{"compound": "Na₂Co₅O₁₀", "space_group": "C2/m", "system": "(201̄) surface", "method": "r²SCAN+U+rVV10", "ionization potential (IP) [eV]": 6.23}
{"compound": "Ti₂Nb₄N₃Cl₅F", "space_group": "P1̄", "method": "r²SCAN+D4", "volume [Å^3/atom]": 16.3}
{"compound": "Ba₄Sb₂Te", "space_group": "Pbam", "method": "r²SCAN+rVV10", "net magnetization [Bohr magnetons per atom]": 0.00}
{"compound": "RbKPdTeO₅", "space_group": "P1̄", "method": "r2SCAN", "K_0 [GPa]": 37}